DFT results

Task: estimate the GFN1-xTB (tight binding) result for InGa3N4 (P-43m).
Answer: mixing energy relative to GaN and InN in the F-43m structure -50.90 meV per atom

Task: estimate the PET-MAD-S 1.6+D3(BJ) (machine-learned potential) result for InGaN2 (P-4m2).
Answer: mixing energy relative to GaN and InN in the F-43m structure 49.23 meV per atom